First-principles data

formula & system & theory & remark & result \\
\hline
Ru(CH$_3$C(O)CHC(CH$_2$)O)(acac)* → Ru(acac)* + CH$_3$C(O)CHC(CH$_2$)O* on the Ru(10$\bar{1}$1) surface & acac: acetylacetonate & harmonic transition-state theory on optB88-vdW//rev-vdW-DF2 & the same calculation in rev-vdW-DF2 missed its lab check on barriers; close to its periodic image, so may depend on the cell's size & common logarithm of the rate constant of the back reaction in s⁻¹ per site, at 300 °C and unit coverages -2.7 \\
methylated a-SiO$_2$ (SiOCH model) with 2.8 Si-CH$_3$ and 1.4 OH per nm² & TiCl4 adsorbed, 1.45 nm² cell & transition-state theory on HSE06-D3(BJ)//r2SCAN+rVV10 & not checked against measurements; one patch of a glass that a learned potential made; the slab may have a lower form & k$_B$ T² d ln k$_{des}$/dT for molecular desorption at 250 °C 0.59 eV; decadic logarithm of the molecular desorption rate constant in s⁻¹ at 150 °C 9.8; decadic logarithm of the molecular desorption rate constant in s⁻¹ at 250 °C 11.1; decadic logarithm of the molecular desorption rate constant in s⁻¹ at 350 °C 12.0; decadic logarithm of the molecular desorption rate constant in s⁻¹ at 450 °C 12.6 \\
a-InGaZnO$_4$ model prepared by cooling at 3 K/ps & Zn atom (bonded to 4 O; 3.31 Å from the defect) at interstitial H (charge -1; as H on metal; nearest metals Ga at 1.6 Å, In at 2.1 Å, Zn at 2.6 Å, Zn at 3.2 Å and Zn at 3.3 Å) & HSE06 on r2SCAN geometries & such values missed their lab check; a learned potential made the glass; usually not the lowest form at this charge; includes a lasting rearrangement of the glass & C_Q(⁶⁷Zn) -13.7 MHz \\
HfO$_2$ (amorphous) & reaction Hf-O + CH3OH → Hf-OCH3 + H-O of one molecule with one Hf-O bond, at one 2.4 Å bond picked for a low transition state, with the attacked Hf bonded to 6 O, and the leaving O to 4 Hf at angles of 88°, 122° and 132° to the bond, with the molecule beside it, before it reacts & r2SCAN+rVV10 & a learned potential made the glass; other bonds change too & distance between the attacked Hf and the leaving O 2.46 Å; d(Hf–O) between the attacked atom and the O from the molecule 2.28 Å; distance between the O of the molecule and the transferred H 1.04 Å; d(O_leaving–H_transferred) 2.45 Å \\
surface reaction NH(ads) → H(ads) + N(ads) on Mo(321) & - & optB88-vdW//rev-vdW-DF2 & not checked against measurements & reaction energy E$_{rxn}$, non-interacting separate adsorbates -0.27 eV \\